DFT results

orthorhombic SnCl<sub>3</sub>Br (Pmn2<sub>1</sub>, No. 31), at 2 GPa; rev-vdW-DF2; CBM effective mass 0.57 m0
trigonal Ga<sub>7</sub>AlTe<sub>2</sub>Se<sub>6</sub> (P3m1, No. 156), +2% uniaxial strain along [1-100], other dimensions held; GLLB-SC; m<sub>h</sub>* (harmonic average over directions) 0.361 m0
tetragonal GaAl<sub>4</sub>As<sub>2</sub>Sb<sub>3</sub> (I-4m2, No. 119), -1% biaxial strain in the (001) plane; r²SCAN; m<sub>h</sub>* (harmonic average over directions) 0.201 m0; E<sub>strain</sub> 1.696 meV per atom; average in-plane stress (σ<sub>xx</sub> + σ<sub>yy</sub>)/2 (tensile > 0) -1.014 GPa
monoclinic Si<sub>3</sub>CSe<sub>8</sub> (C2, No. 5); PBEsol; transverse acoustic velocity v<sub>T</sub> in polycrystalline form 1.394 km s⁻¹; elastic Debye temperature θ<sub>D</sub> 151.8 K